DFT results

1. w-BN in P63mc, (11-20) face, film thickness 10.2 Å: PBE mean distance to the nearest neighbour 1.516 Å, distance between the film's outermost nuclei 8.855 Å, shortest distance between two atoms 1.418 Å
2. Li3Bi in P63/mmc, (0001) face, film thickness 12.8 Å: PBE mean distance to the nearest neighbour 2.741 Å, distance between the film's outermost nuclei 10.95 Å, shortest distance between two atoms 2.644 Å
3. Ti4CN3 in P4/mmm, (110) face, film thickness 4.3 Å: PBE mean distance to the nearest neighbour 2.059 Å, distance between the film's outermost nuclei 2.310 Å, shortest distance between two atoms 2.021 Å
4. Pd3P, (010) film, about 7 Å thick, with Au for the outermost Pd: PBEsol mean distance to the nearest neighbour 2.317 Å, height between the outermost atoms 6.196 Å, distance from a replaced site to the nearest atom of the rest of the film 2.371 Å
5. MnFe in P4/mmm, (110) face, film thickness 8.6 Å: PBEsol (remark: doubtful) mean distance to the nearest neighbour 2.372 Å, distance between the film's outermost nuclei 6.743 Å, shortest distance between two atoms 2.345 Å
6. Pb5S3SeTe in R3m, (11-20) face, film thickness 6.4 Å: PBEsol mean distance to the nearest neighbour 2.715 Å, distance between the film's outermost nuclei 4.619 Å, shortest distance between two atoms 2.519 Å
7. B2 HfCo, (110) face, film thickness 13.4 Å: PBE mean distance to the nearest neighbour 2.650 Å, distance between the film's outermost nuclei 11.22 Å, shortest distance between two atoms 2.521 Å
8. In3GaAs2Sb2 in Cm, (010) surface, 6.6 Å film: r2SCAN mean distance to the nearest neighbour 2.601 Å, distance between the film's outermost nuclei 5.138 Å, shortest distance between two atoms 2.419 Å
9. WMoSi4 in Cmmm, (010) surface, 11.8 Å film: PBE mean distance to the nearest neighbour 2.563 Å, distance between the film's outermost nuclei 10.30 Å, shortest distance between two atoms 2.518 Å
10. beta-GaSe in P63/mmc, sheet, 2 layers: PBE+D3(BJ) mean distance to the nearest neighbour 2.462 Å, height between the outermost atoms 12.80 Å, mean spacing of the layers 7.986 Å
11. Rh2O3(II)-type In2O3, (010) face, film thickness 5.5 Å: PBEsol mean distance to the nearest neighbour 2.086 Å, distance between the film's outermost nuclei 4.792 Å, shortest distance between two atoms 2.009 Å
12. ordered InAs0.5Sb0.5 in P3m1, (11-20) face, film thickness 4.5 Å: PBE mean distance to the nearest neighbour 2.677 Å, distance between the film's outermost nuclei 3.123 Å, shortest distance between two atoms 2.627 Å
13. NbPS in Immm, (001) face, film thickness 12.0 Å: PBE mean distance to the nearest neighbour 2.464 Å, distance between the film's outermost nuclei 10.76 Å, shortest distance between two atoms 2.273 Å
14. HfPt2S6 in C2/m, sheet, 1 layer: PBE+D3(BJ) mean distance to the nearest neighbour 2.416 Å, height between the outermost atoms 2.992 Å, lattice constant a 3.569 Å, lattice constant b 17.78 Å
15. BiSb3Se3Te3 in Cm, nanosheet, number of layers: 2: r²SCAN+D3(BJ) mean distance to the nearest neighbour 2.888 Å, height between the outermost atoms 17.56 Å, mean spacing of the layers 10.13 Å
16. Hf2ZrC3 in Immm, (001) face, film thickness 4.9 Å: PBEsol mean distance to the nearest neighbour 2.262 Å, distance between the film's outermost nuclei 3.193 Å, shortest distance between two atoms 2.236 Å